triclinic As2 F12 Ni1 in P-1
functional: r2SCAN+U+rVV10 shifted to the HSE06 gap
direct absorption onset at α = 1 μm⁻¹: 6.69 eV
calculated energy difference ΔE (absorption onset minus band gap): 0.41 eV
direct absorption onset at α = 10 μm⁻¹: 7.49 eV
α_direct at λ = 589 nm: 0.00 per μm
maximum theoretical PV efficiency for a 0.5-micrometer-thick absorber (direct absorption only): 0.0 %

beta-K2SO4
functional: r2SCAN shifted to the HSE06 gap
direct absorption onset at α = 1 μm⁻¹: 9.00 eV
calculated energy difference ΔE (absorption onset minus band gap): 1.63 eV
direct absorption onset at α = 10 μm⁻¹: 9.60 eV
α_direct at λ = 589 nm: 0.00 per μm
maximum theoretical PV efficiency for a 0.5-micrometer-thick absorber (direct absorption only): 0.0 %

triclinic Au1 F12 Ta2 in P-1
functional: r2SCAN+rVV10 shifted to the HSE06 gap
direct absorption onset at α = 1 μm⁻¹: 5.63 eV
calculated energy difference ΔE (absorption onset minus band gap): 2.44 eV
direct absorption onset at α = 10 μm⁻¹: 6.33 eV
α_direct at λ = 589 nm: 0.00 per μm
maximum theoretical PV efficiency for a 0.5-micrometer-thick absorber (direct absorption only): 0.1 %

monoclinic Ca1 Cd2 O6 Te1 in P21/c
functional: r2SCAN shifted to the HSE06 gap
direct absorption onset at α = 1 μm⁻¹: 4.06 eV
calculated energy difference ΔE (absorption onset minus band gap): 0.61 eV
direct absorption onset at α = 10 μm⁻¹: 4.69 eV
α_direct at λ = 589 nm: 0.00 per μm
maximum theoretical PV efficiency for a 0.5-micrometer-thick absorber (direct absorption only): 0.1 %

orthorhombic F6 O9 Si2 Ti1 Y4 in Cmcm
functional: r2SCAN shifted to the HSE06 gap
direct absorption onset at α = 1 μm⁻¹: 5.22 eV
calculated energy difference ΔE (absorption onset minus band gap): 0.64 eV
direct absorption onset at α = 10 μm⁻¹: 5.30 eV
α_direct at λ = 589 nm: 0.00 per μm
maximum theoretical PV efficiency for a 0.5-micrometer-thick absorber (direct absorption only): 0.0 %

monoclinic Cr2 O13 V4 in P21/c
functional: r2SCAN+U shifted to the HSE06 gap
direct absorption onset at α = 1 μm⁻¹: 3.47 eV
calculated energy difference ΔE (absorption onset minus band gap): 0.06 eV
direct absorption onset at α = 10 μm⁻¹: 3.79 eV
α_direct at λ = 589 nm: 0.00 per μm
maximum theoretical PV efficiency for a 0.5-micrometer-thick absorber (direct absorption only): 1.3 %

trigonal O6 Pb1 Ti1 W1 in P-31c
functional: r2SCAN shifted to the HSE06 gap
direct absorption onset at α = 1 μm⁻¹: 3.72 eV
calculated energy difference ΔE (absorption onset minus band gap): 0.89 eV
direct absorption onset at α = 10 μm⁻¹: 4.16 eV
α_direct at λ = 589 nm: 0.00 per μm
maximum theoretical PV efficiency for a 0.5-micrometer-thick absorber (direct absorption only): 0.8 %

monoclinic Cs1 O8 P1 Sb2 in C2/m
functional: r2SCAN shifted to the HSE06 gap
direct absorption onset at α = 1 μm⁻¹: 4.89 eV
calculated energy difference ΔE (absorption onset minus band gap): 0.75 eV
direct absorption onset at α = 10 μm⁻¹: 5.59 eV
α_direct at λ = 589 nm: 0.00 per μm
maximum theoretical PV efficiency for a 0.5-micrometer-thick absorber (direct absorption only): 0.0 %

trigonal Br6 Mn1 Zr1 in P-31c
functional: r2SCAN+U+rVV10 shifted to the HSE06 gap
direct absorption onset at α = 1 μm⁻¹: 3.42 eV
calculated energy difference ΔE (absorption onset minus band gap): 0.03 eV
direct absorption onset at α = 10 μm⁻¹: 3.48 eV
α_direct at λ = 589 nm: 0.00 per μm
maximum theoretical PV efficiency for a 0.5-micrometer-thick absorber (direct absorption only): 1.6 %

Cs2PbBr2F2 in I4/mmm
functional: r2SCAN shifted to the HSE06 gap+SOC
direct absorption onset at α = 1 μm⁻¹: 3.34 eV
calculated energy difference ΔE (absorption onset minus band gap): 0.00 eV
direct absorption onset at α = 10 μm⁻¹: 4.36 eV
α_direct at λ = 589 nm: 0.00 per μm
maximum theoretical PV efficiency for a 0.5-micrometer-thick absorber (direct absorption only): 2.0 %

orthorhombic Cl4 Cs1 Tl3 in Cmmm
functional: r2SCAN shifted to the HSE06 gap+SOC
direct absorption onset at α = 1 μm⁻¹: 3.35 eV
calculated energy difference ΔE (absorption onset minus band gap): 0.04 eV
direct absorption onset at α = 10 μm⁻¹: 4.12 eV
α_direct at λ = 589 nm: 0.00 per μm
maximum theoretical PV efficiency for a 0.5-micrometer-thick absorber (direct absorption only): 1.9 %

monoclinic Ag1 Br3 Ra1 in C2/m
functional: r2SCAN+rVV10 shifted to the HSE06 gap
direct absorption onset at α = 1 μm⁻¹: 4.09 eV
calculated energy difference ΔE (absorption onset minus band gap): 0.23 eV
direct absorption onset at α = 10 μm⁻¹: 5.29 eV
α_direct at λ = 589 nm: 0.00 per μm
maximum theoretical PV efficiency for a 0.5-micrometer-thick absorber (direct absorption only): 0.1 %

orthorhombic O4 P1 Rb3 in Pnma
functional: r2SCAN shifted to the HSE06 gap
direct absorption onset at α = 1 μm⁻¹: 6.36 eV
calculated energy difference ΔE (absorption onset minus band gap): 0.93 eV
direct absorption onset at α = 10 μm⁻¹: 7.01 eV
α_direct at λ = 589 nm: 0.00 per μm
maximum theoretical PV efficiency for a 0.5-micrometer-thick absorber (direct absorption only): 0.0 %

SrZnMn(PO4)2 in P-1
functional: r2SCAN+U shifted to the HSE06 gap
direct absorption onset at α = 1 μm⁻¹: 6.21 eV
calculated energy difference ΔE (absorption onset minus band gap): 1.28 eV
direct absorption onset at α = 10 μm⁻¹: 7.36 eV
α_direct at λ = 589 nm: 0.00 per μm
maximum theoretical PV efficiency for a 0.5-micrometer-thick absorber (direct absorption only): 0.0 %

tetragonal Ag1 Cl6 K2 V1 in I4/m
functional: r2SCAN+U+rVV10 shifted to the HSE06 gap
direct absorption onset at α = 1 μm⁻¹: 2.95 eV
calculated energy difference ΔE (absorption onset minus band gap): 0.06 eV
direct absorption onset at α = 10 μm⁻¹: 3.01 eV
α_direct at λ = 589 nm: 0.00 per μm
maximum theoretical PV efficiency for a 0.5-micrometer-thick absorber (direct absorption only): 4.7 %

monoclinic F7 In1 Sn1 in P21/c
functional: r2SCAN shifted to the HSE06 gap
direct absorption onset at α = 1 μm⁻¹: 5.90 eV
calculated energy difference ΔE (absorption onset minus band gap): 0.19 eV
direct absorption onset at α = 10 μm⁻¹: 6.95 eV
α_direct at λ = 589 nm: 0.00 per μm
maximum theoretical PV efficiency for a 0.5-micrometer-thick absorber (direct absorption only): 0.0 %

rhombohedral Ca3 Cd1 Cl8 in R-3m
functional: r2SCAN+rVV10 shifted to the HSE06 gap
direct absorption onset at α = 1 μm⁻¹: 5.49 eV
calculated energy difference ΔE (absorption onset minus band gap): 0.28 eV
direct absorption onset at α = 10 μm⁻¹: 6.58 eV
α_direct at λ = 589 nm: 0.00 per μm
maximum theoretical PV efficiency for a 0.5-micrometer-thick absorber (direct absorption only): 0.0 %

monoclinic Ca1 F5 Sc1 in C2/c
functional: r2SCAN shifted to the HSE06 gap
direct absorption onset at α = 1 μm⁻¹: 9.21 eV
calculated energy difference ΔE (absorption onset minus band gap): 0.24 eV
direct absorption onset at α = 10 μm⁻¹: 9.38 eV
α_direct at λ = 589 nm: 0.00 per μm
maximum theoretical PV efficiency for a 0.5-micrometer-thick absorber (direct absorption only): 0.0 %

rhombohedral KCmS2 in R-3m
functional: r2SCAN+rVV10 shifted to the HSE06 gap
direct absorption onset at α = 1 μm⁻¹: 3.14 eV
calculated energy difference ΔE (absorption onset minus band gap): 0.05 eV
direct absorption onset at α = 10 μm⁻¹: 3.55 eV
α_direct at λ = 589 nm: 0.00 per μm
maximum theoretical PV efficiency for a 0.5-micrometer-thick absorber (direct absorption only): 3.2 %

BaSr2PbCl8 in Pmmm
functional: r2SCAN shifted to the HSE06 gap+SOC
direct absorption onset at α = 1 μm⁻¹: 4.62 eV
calculated energy difference ΔE (absorption onset minus band gap): 0.10 eV
direct absorption onset at α = 10 μm⁻¹: 4.76 eV
α_direct at λ = 589 nm: 0.00 per μm
maximum theoretical PV efficiency for a 0.5-micrometer-thick absorber (direct absorption only): 0.0 %

orthorhombic C6H8MnN10O2 in Aea2
functional: r2SCAN+rVV10 shifted to the HSE06 gap
direct absorption onset at α = 1 μm⁻¹: 4.80 eV
calculated energy difference ΔE (absorption onset minus band gap): 0.50 eV
direct absorption onset at α = 10 μm⁻¹: 5.89 eV
α_direct at λ = 589 nm: 0.00 per μm
maximum theoretical PV efficiency for a 0.5-micrometer-thick absorber (direct absorption only): 0.0 %

BaTi2(P2O7)2 in C2/c
functional: r2SCAN+U shifted to the HSE06 gap
direct absorption onset at α = 1 μm⁻¹: 3.31 eV
calculated energy difference ΔE (absorption onset minus band gap): 0.35 eV
direct absorption onset at α = 10 μm⁻¹: 5.99 eV
α_direct at λ = 589 nm: 0.00 per μm
maximum theoretical PV efficiency for a 0.5-micrometer-thick absorber (direct absorption only): 1.3 %

hexagonal B5 Ca3 La3 O15 in P63mc
functional: r2SCAN shifted to the HSE06 gap
direct absorption onset at α = 1 μm⁻¹: 6.67 eV
calculated energy difference ΔE (absorption onset minus band gap): 0.13 eV
direct absorption onset at α = 10 μm⁻¹: 7.04 eV
α_direct at λ = 589 nm: 0.00 per μm
maximum theoretical PV efficiency for a 0.5-micrometer-thick absorber (direct absorption only): 0.0 %

orthorhombic Al1 Br4 Ga1 in Pnna
functional: r2SCAN+rVV10 shifted to the HSE06 gap
direct absorption onset at α = 1 μm⁻¹: 4.75 eV
calculated energy difference ΔE (absorption onset minus band gap): 0.11 eV
direct absorption onset at α = 10 μm⁻¹: 4.76 eV
α_direct at λ = 589 nm: 0.00 per μm
maximum theoretical PV efficiency for a 0.5-micrometer-thick absorber (direct absorption only): 0.0 %